First-principles data

When Ir2 Pt1 Ru1 Si4 (Pm) is calculated with GGA-PBEsol, the ⟨dNN⟩ (Ru site, 10-fold coordination) is 2.643 Å.

When Pd1 Ru1 Si2 (P21/m) is calculated with GGA-PBE, the ⟨dNN⟩ (Ru site, 10-fold coordination) is 2.655 Å.

We ran r²SCAN on Ni1 Pt1 Ru2 Si4 (Pm) and found that its ⟨dNN⟩ (Ru site, 10-fold coordination) is 2.620 Å.

We ran r²SCAN on Co1 Pt2 Ru1 Si4 (Pm) and found that its ⟨dNN⟩ (Ru site, 10-fold coordination) is 2.605 Å.

We ran GGA-PBE on ordered RuPdSi1.5Ge0.5 (Pm) and found that its ⟨dNN⟩ (Ru site, 10-fold coordination) is 2.692 Å.

We ran GGA-PBEsol on Co1 Ge2 Ru3 Si2 (Pm) and found that its ⟨dNN⟩ (Ru site, 10-fold coordination) is 2.641 Å.

We ran GGA-PBE on RuNi3GeSi3 (Pm) and found that its ⟨dNN⟩ (Ru site, 10-fold coordination) is 2.602 Å.

When Ru2PdNiSi4 (Pm) is calculated with GGA-PBE, the ⟨dNN⟩ (Ru site, 10-fold coordination) is 2.632 Å.

We ran GGA-PBEsol on RuNi3Ge2Si2 (Pm) and found that its ⟨dNN⟩ (Ru site, 10-fold coordination) is 2.594 Å.

When PtRuNi2Si4 (Pm) is calculated with GGA-PBEsol, the ⟨dNN⟩ (Ru site, 10-fold coordination) is 2.565 Å.